Computed values

Task: estimate the rev-vdW-DF2 result for H2 adsorbed on Ru(10-15) precovered with 1.8 dmpd per nm² (1.69 nm² cell, dmpd: 2,4-dimethylpentadienyl) (remark: this method missed its lab check on clean surfaces; an adsorbed state may be short-lived; it may split as it lands; the clean surface's cell may differ in width).
Answer: adsorption energy difference from the bare surface (positive if weaker) 0.06 eV

Q: What does RPBE//rev-vdW-DF2 give for BH3 adsorbed on Ir(111) precovered with hexafluoroacetylacetonate at 1.9 per nm² (1.61 nm² cell, hfac: hexafluoroacetylacetonate) (remark: the same calculation in rev-vdW-DF2 missed its lab check on clean surfaces; the clean surface's cell may differ in width)?
A: The adsorption energy difference from the bare surface (positive if weaker) is 0.24 eV.

Task: estimate the rev-vdW-DF2 result for MoOCl3 adsorbed on Mo(110) precovered with 8.0 Cl per nm² (1.12 nm² cell) (remark: this method missed its lab check on clean surfaces; the layer rearranges into a higher form than its reference, and a lower one may exist; an adsorbed state may be short-lived; it may split as it lands).
Answer: adsorption energy difference from the bare surface (positive if weaker) 4.35 eV